DFT results

Formula & Symmetry & Method & Remark & Highest-frequency Γ mode without LO–TO splitting [cm^-1] \\
\hline
Cs2TlInCl6 & P4/mmm & PET-OMAD-S (machine-learned potential) & without LO-TO splitting & 254 \\
B4NPAs2 & P-4m2 & GFN1-xTB (tight binding) & without LO-TO splitting & 832 \\
CaMnAu2 & Fm-3m & PBEsol & without LO-TO splitting & 233 \\
TiPd2Ag4 & C2/m & PET-MAD-S 1.6 (machine-learned potential) & without LO-TO splitting & 220 \\
Cr3Nb7 & C2/m & SevenNet-l3i5 (machine-learned potential) & doubtful: it relaxed to a cell whose proportions differ from the given one's by over 8%; without LO-TO splitting & 319 \\
Zr4FeNiSb2 & Pm & MACE-MPA-0 (machine-learned potential) & without LO-TO splitting & 184 \\
Ru6Sn5P & Immm & PBEsol & without LO-TO splitting & 229 \\
CoNiAl2 & Fm-3m & HSE06 & without LO-TO splitting & 340 \\